Calculations on the adsorbed product of the step O-SiMe3* + SiH2Cl2 → O-SiH2Cl* + SiMe3Cl (earlier: SiMe3(NMe2) binds at O-H and loses NMe2 as HNMe2) on silanol-terminated SiO₂ (α-cristobalite, (101) face) with 4.9 single ≡Si–OH sites per nm² (adsorbed at an areal density of 0.61/nm²) with r2SCAN on r2SCAN+rVV10 geometries (remark: the product may have lower forms) yield a change in the vacuum energy level from the adsorbate-free to the adsorbate-covered surface of -0.21 eV.